Computed values

r2SCAN+U gives NaNd$_3$MnTi$_3$O$_{12}$ [#1] a free energy of adsorbed OH of -0.79 eV, an overpotential of oxygen evolution of 1.20 V, a free energy of the step from OH to O of 0.90 eV and a distance from 1.6 eV of the free energy of the step from OH to O of 0.70 eV.